[SevenNet-0 (machine-learned potential)] cubic perovskite lead titanate, Pm-3m starting model: energy relative to the I4/m phase = 45.08 meV per atom
[PET-MAD-S 1.6 (machine-learned potential)] NiO2 (R-3m), started as C2/m (remark: doubtful: it includes the strain energy of another functional's geometry): energy relative to the I4/m phase = -66.04 meV per atom